Computed values

Calculations on AlClI3 adsorbed on Al/Cu-terminated η2-CuAl(001) (axes b < c < a) with rev-vdW-DF2 yield a smallest bond length between Al of the adsorbate and Cu of the surface of 2.33 angstrom, a shortest bond from adsorbate Al to surface Al of 3.08 angstrom, a smallest bond length between Cl of the adsorbate and Al of the surface of 2.31 angstrom, a smallest bond length between I of the adsorbate and Al of the surface of 2.70 angstrom, an Al-Cl bond length of the adsorbed species of 2.52 angstrom and a longest intra-adsorbate Al-I bond length of 3.00 angstrom.
Calculations on AlI2 adsorbed on Al/Cu-terminated θ-CuAl2(101) with rev-vdW-DF2 yield a smallest bond length between Al of the adsorbate and Cu of the surface of 2.35 angstrom, a shortest bond from adsorbate Al to surface Al of 2.75 angstrom, a smallest bond length between I of the adsorbate and Al of the surface of 3.00 angstrom and a longest intra-adsorbate Al-I bond length of 2.64 angstrom.